Crystal & Space group & System & Method & Result \\
\hline
Sn2Cs6O7 & P21/c & (101) facet & r2SCAN & ionization energy 3.72 eV \\
TiW2O8 & C2/c & - & r2SCANh & volume 12.2 Å³ per atom \\
BaCdZnSb2 & Pnma & - & HSE06+D3 & volume 28.1 Å³ per atom \\
Co2MnSn & Fm-3m & (110) surface & r2SCAN & surface energy 1.75 J/m² \\
ZnBiSb & P41212 & - & r2SCAN & formation energy 0.01 eV per atom \\
LiTaSe2 & R-3m & temperature: 300, bands: hse06, carriers: holes, doping: 19 & strained cells' stresses (r2SCAN) & longitudinal modulus, as AMSET was given it 143 GPa \\
Ag3PSe4 & Pmn21 & - & HSE06 & calculated band gap 1.42 eV \\
AlLi2 & Immm & - & r2SCAN & volume 16.6 Å³ per atom \\